| Crystal | System | Functional | Work function Φ [eV] |
|---|---|---|---|
| half-Heusler ScPdBi | (100) slab | r2SCAN meta-GGA | 3.65 |